Task: estimate the DFT-r2SCAN result for rock-salt MnN (space group Fm-3m).
Answer: maximum integrated spin magnetization within an atomic sphere 3.30 μ_B
In experiments on MnN (θ, tetragonally distorted rocksalt, I4/mmm), the ordered moment is 3.3 μB (for Mn, 298 K, neutron powder diffraction).